At the r2SCAN+U level, triclinic Na6Cu9(PO4)8 [P-1] (remark: the magnetic order is undecided) shows a magnetization M of 0.02 μB/atom.
According to r2SCAN, wurtzite-derived Zn2PN3 has a magnetization M of 0.00 μB/atom.
At the PBEsol level, orthorhombic MoCoB [Pnma] shows a magnetization M of 0.00 μB/atom.
At the r2SCAN level, Ba2MnO4 [I4/mmm] shows a magnetization M of 0.00 μB/atom.
According to r2SCAN, monoclinic NbNi2Se3 [P21/m] has a magnetization M of 0.00 μB/atom.
According to r2SCAN+rVV10, hexagonal LaP3O9·3H2O [P-6] has a magnetization M of 0.00 μB/atom.
According to r2SCAN, SrAl2SiO3N2 [P212121] has a magnetization M of 0.00 μB/atom.
At the r2SCAN+U level, monoclinic CuHfF6 [C2/m] shows a magnetization M of 0.00 μB/atom.
According to r2SCAN+rVV10, orthorhombic Zn2SiO5 [Imm2] has a magnetization M of 0.00 μB/atom.
At the r2SCAN+U level, lammerite-beta (Cu3(AsO4)2) shows a magnetization M of 0.00 μB/atom.
According to r2SCAN, tetragonal Sc5MgCo4 [P4/mmm] has a magnetization M of 0.14 μB/atom.
At the rev-vdW-DF2 level, hexagonal Sc2PbS [P63/mmc] shows a magnetization M of 0.00 μB/atom.